First-principles data

| compound | symmetry | system | theory | remark | isotropic ²⁷Al HFCC [MHz] | axial hyperfine coupling constant b of ²⁷Al with A∥ = a + 2b [MHz] |
|---|---|---|---|---|---|---|
| wurtzite AlN | P63mc | vacancy of N, charge 0, spin 1/2, about Cs symmetry, nucleus: Al with 4 N at 1.88 to 1.89 Å, 3.05 Å from the atom with the most spin | r2SCAN on HSE06 geometries | the isotropic part lacks core polarization | 22.1 | 1.78 |
| corundum (alumina) | - | N-for-O substitution, charge 0, spin 1/2, about C2 symmetry, nucleus: Al with 5 O at 1.86 to 2.00 Å and 1 N at 1.89 Å, 1.89 Å from the atom with the most spin, mean of 2 alike | DD-PBE0 on HSE06 geometries | the isotropic part lacks core polarization | -20.9 | 1.71 |